First-principles data

compound  system  experimental value  functional  remark  transition level above valence band (+1/0) [eV]  pressure coefficient of the transition level's height above the valence band (+1/0) [meV/GPa]  pressure coefficient of the transition level's depth below the conduction band (+1/0) [meV/GPa]
4H-SiC  Si-site Cr, in its lowest form at each charge  SiC (4H, P63mc): defect level below the conduction band 0.15 eV (for Cr, donor)  hybrid DFT (HSE06)  its two charges lie on unlike sites or axes; not checked against measurements  0.05  12  -9